Co2Pd2O7 (#227), at T = 600 K / r2SCAN+U / cubic forces at classical thermal displacements percent of harmonic 18 / four phonon percent of heat carrying phonons scattering 12 / tunnelling percent of conductivity 23